DFT results

When a regular Al-O bond near the interface of amorphous Al2O3 on bixbyite In2O3(001) (2.0 Å into the amorphous Al2O3 from interface 2, total charge 0, reaction: Al-O + H2 → Al-H + H-O) is calculated with r2SCAN (remark: one path at one site in one model; may include a change elsewhere in the stack; an end point may not be fully relaxed; the path dips below its start; not checked against measurements), the forward activation energy is 0.30 eV and the ΔE$_{rxn}$ is -0.27 eV.
When a surface Ga atom (bonded to H and 3 O; 1.9 Å below the adsorbate-free surface's top heavy atom) beside reacted SiH(NMe2)3 (split into C6H18N3Si (on O and Zn) and H (on Ga)) on bare non-crystalline InGaZnO$_4$ (areal coverage of 0.86 per square nanometer) is calculated with HSE06 ΔSCF on r²SCAN+rVV10 geometries (remark: its lab check passed, but had no case like this; one small patch, and a learned potential made the glass; other products may be lower), the Ga 2p3/2 core-level shift with respect to the substrate line is -0.22 eV.
When the reaction [C2H3O2]* + Hf(MeCp)2Me(OMe) → Me* + [C2H3O2]Hf(MeCp)2(OMe) (Hf(MeCp)2Me(OMe) = methoxo(methyl)bis(methylcyclopentadienyl)hafnium) at a full inhibitor layer of acetic acid (bound by AcOH + OH* → C2H3O2* + H2O; 3.4 per nm²), less one molecule per cell, on amorphous SiO2 with 4.1 OH per nm² (1.45 nm² cell) is calculated with r²SCAN+rVV10 (remark: an unconfirmed saddle; one patch of a glass that a learned potential made; the slab has a lower form), the r‡(Hf–O) for the reacting atoms is 3.73 Å, the r‡(C–Si) for the reacting atoms is 2.48 Å, the r‡(Hf–C) for the reacting atoms is 2.43 Å and the r‡(O–Si) for the reacting atoms is 1.69 Å.
When ZnO (wurtzite), Mg content 16.7% of cation sites ((0001) epitaxial film, biaxial strain of +1%, alloy modelled by one Zn$_{40}$Mg$_8$O$_{48}$ SQS, spatially uniform P reversal passing through hexagonal BN-like layers) is calculated with r2SCAN, the spontaneous polarisation along c, taken as half the switched charge is 79.1 μC/cm².